1. bare Pt(111) slab, Cl atom (in ClF; bonded to F, and to Pt of the surface) of reacted ClF3 (split into ClF (on Pt) and 2 × F (on Pt)), adsorbate coverage of 0.94 per nm²: r2SCAN on r2SCAN+rVV10 geometries (remark: other products may be lower) ground-state Bader charge of Cl 0.48 e, atoms-in-molecules (AIM) charge on Cl with the core vacancy present and its charge counted 0.49 e, ΔN_Bader of the adsorbate (core-hole state minus ground state, overestimates charge transfer) 0.94
2. 4H-CSi, magnesium–chlorine complex (Mg_{Si}–Cl_{C}), 4H polytype, charge +1, on the C site with 4 Si at 1.89 Å and the Si site with 4 C at 1.89 to 1.90 Å, atom: Cl with 3 Si at 2.24 to 2.31 Å and 1 Mg at 2.33 Å, part of the defect: r2SCAN meta-GGA ground-state Bader charge of Cl -0.94 e
3. monoclinic HfO2(001) between TaN(001) electrodes, added Cl atom (bonded to 1 Ta at 2.48 Å and 2 Hf at 2.52 to 2.56 Å; 2.2 Å into the monoclinic HfO2(001) from the electrode's outer plane) at Cl on O's site (2.2 Å into the monoclinic HfO2(001) from the electrode's outer plane) in a stack: r2SCAN meta-GGA (remark: one small model of the interface; the stack has a lower, rebuilt form) ground-state Bader charge of Cl -0.77 e, electron gain Δn at the core-hole site (bands within ~1 eV of E_F) 0.04
4. (2×2)-O/Ru(0001) (0.25 ML, hcp hollow), Cl atom (bonded to Nb, and to 2 Ru of the surface) of intact adsorbed NbCl5, adsorbate coverage of 0.99 per nm²: r2SCAN on r2SCAN+rVV10 geometries ground-state Bader charge of Cl -0.47 e, atoms-in-molecules (AIM) charge on Cl with the core vacancy present and its charge counted -0.02 e, ΔN_Bader of the adsorbate (core-hole state minus ground state, overestimates charge transfer) 0.68